With r2SCAN, we obtain for Hf$_2$Ir$_6$B (space group No. 225) (remark: metallic, and in good metals electrons carry most of the heat) a K/μ of 1.86, a longitudinal wave speed c$_L$ of 5.15 km s⁻¹, a transverse wave speed c$_T$ of 2.89 km s⁻¹, a Debye sound velocity v$_D$ of 3.21 km s⁻¹, a Debye temperature of 392 K and a minimum phonon thermal conductivity of 1.0 W/m-K.
Calculations on Sc$_2$MgAg (space group No. 225) with r2SCAN yield a reflection dip wavelength λ$_{dip}$ of 700 nm and a reflectance R(λ$_{dip}$) of 40 %.
With r²SCAN+rVV10, we obtain for La$_2$SnSe$_4$ (space group No. 12) a hole effective mass at 4 degrees from the direction perpendicular to the bc plane of 0.49 m0, an effective mass of holes in the b direction of 0.82 m0 and a m* of holes at 4° from the c-axis of 1.1 m0.
With r²SCAN+rVV10, we obtain for C12H8F2OS (space group P-1) an electron effective mass for density of states calculations of 5.1 m0, a conduction-band effective DOS at room temperature of 2.9e+20 cm^-3, an energy separation to the next conduction band of 0.14 eV, a hole effective mass m$_h$* of 5.5 m0, an effective hole mass for density of states calculations of 7.0 m0 and a N$_v$ at room temperature of 4.6e+20 cm^-3.
With r2SCAN, we obtain for PbTh2N2 (space group I4/mmm) a density of electronic states at ε$_F$ of 0.32 per eV per atom.
Calculations on Bi6CdNb3O18 (space group P1) with r2SCAN yield a V$_{zz}$ at the Cd nucleus of -8.02 ×10²¹ V/m² and a η$_Q$(Cd) of 0.54.
With r²SCAN+rVV10, we obtain for BaCmAgPo$_3$ (space group No. 63) a M$_{tot}$ of 0.00 μB per formula unit.
With r2SCAN, we obtain for Ba$_2$RhZn (space group No. 11) an ε″ (interband, 0.5 eV) of 36, an ε″ (interband, 0.75 eV) of 21, an ε″ (interband, 1 eV) of 21, an ε″ (interband, 1.25 eV) of 20, an ε″ (interband, 1.5 eV) of 15 and an ε″ (interband, 2 eV) of 14.